optPBE-vdW gives AgGeSc (11-20) [#187] (film thickness 10.8 Å) (remark: doubtful: it includes the strain energy of another functional's geometry) a surface formation energy of 1.23 J m-2.

r2SCAN gives Ir5Mn (010) [#65] (film thickness 22.7 Å) (remark: doubtful: it includes the strain energy of another functional's geometry) a surface formation energy of 2.99 J m-2.

WC gives AlCu2InTe4 (100) [#121] (film thickness 9.1 Å) (remark: doubtful: it includes the strain energy of another functional's geometry) a surface formation energy of 0.61 J m-2.

r2SCAN predicts that As2Mg2Sr (10-11) [#164] (film thickness 16.9 Å) has a surface formation energy of 0.56 J m-2.

MACE-MPA-0 (machine-learned potential) predicts that Ni6PtZn2 (100) [#12] (film thickness 11.3 Å) has a surface formation energy of 2.02 J m-2.

BEEF-vdW gives the (110) surface of Ru2NiGeSi2 [P4/mmm] (8.4 Å film) (remark: doubtful: it includes the strain energy of another functional's geometry) a surface formation energy of 1.08 J m-2.

PBEsol gives C2CoPu (010) [#38] (film thickness 9.0 Å) (remark: doubtful) a surface formation energy of 2.55 J m-2.

PBEsol predicts that the (010) surface of InGa3N2Sb2 [Cm] (5.7 Å film) has a surface formation energy of 0.51 J m-2.

r2SCAN gives SSc2Se (11-20) [#160] (film thickness 10.9 Å) a surface formation energy of 1.19 J m-2.

HISS predicts that the (100) surface of V5Ru2Fe [I4/mmm] (4.1 Å film) (remark: doubtful: it includes the strain energy of another functional's geometry) has a surface formation energy of 3.20 J m-2.

r2SCAN gives Cs2F6KRh (110) [#225] (film thickness 12.7 Å) a surface formation energy of 0.40 J m-2.

r2SCAN gives La2PdRh2 (100) [#127] (film thickness 7.4 Å) a surface formation energy of 1.17 J m-2.

HSE12s predicts that Al12Ni (001) [#204] (film thickness 11.2 Å) (remark: doubtful: it includes the strain energy of another functional's geometry) has a surface formation energy of 0.97 J m-2.

EAM (force field) gives the (111) surface of L12 Fe3Ni [Pm-3m] (8.0 Å film) a surface formation energy of 1.62 J m-2.

HISS predicts that Ta5Ti (010) [#11] (film thickness 9.2 Å) (remark: doubtful: it includes the strain energy of another functional's geometry) has a surface formation energy of 2.66 J m-2.

WC gives the (101) surface of Zr3Fe2Cu [P4/mmm] (8.9 Å film) (remark: doubtful: it includes the strain energy of another functional's geometry) a surface formation energy of 2.25 J m-2.